HSE06 hybrid DFT run on SnNb2O6 (C2/c) finished: magnetic moment = 0.00 Bohr magnetons per atom